Computed values

amorphous Si3N4 with surface densities of 4.3 NH2 and 4.3 NH per nm², reaction [C2H3O2]* + WF6 → F* + [C2H3O2]WF5 at a full inhibitor layer of acetic acid (bound by AcOH + NH2* → C2H3O2* + NH3; 4.3 per nm²), less one molecule per cell,, A = 1.16 nm² per cell by rev-vdW-DF2//r2SCAN+rVV10 (remark: not checked against measurements; its edge-sharing tetrahedra may be unusually reactive; one patch of a glass that a learned potential made; the slab has a lower form) => reaction energy from the separated reactants to the separated products -0.07 eV
o-HfO2 (#29), oxygen vacancy, 4-fold Hf-coordinated O site, mean distance 2.18 Å, total magnetic moment 0 μB for q = +2 and 1 μB for q = +1, metastable configuration for q = +1 by DFT (r2SCAN) (remark: such values missed their lab check) => emission linewidth at 0 K for electron capture by the +2 charge state 0.46 eV, emission FWHM at 0 K for hole capture in charge state +1 0.47 eV
HF on amorphous Si2N2O with 1.7 NH2/nm², 3.4 OH/nm² and 3.4 NH/nm², adsorbed as the whole molecule, 0.85 per square nanometre by r2SCAN+rVV10 (remark: one small patch, and a learned potential made the glass; the surface is metastable, as it has a lower form) => shortest F-H···N hydrogen bond length, from adsorbate H to acceptor N 1.41 Å, largest change in F–H bond distance upon adsorption 0.129 Å
a single Pd adatom on bare Si(100), with buckled dimers (p(2×2)) by r2SCAN+rVV10 => adatom–Si bond length (shortest) at the lowest-barrier diffusion transition state 2.36 Å, transition-state height above the clean surface's topmost atom, for the lowest-barrier hop -0.41 Å, q_Bader at the saddle point of the easiest hop -0.40 e, abs(μ_spin) on the adatom (Hirshfeld, easiest-hop saddle) 0.00 Bohr magnetons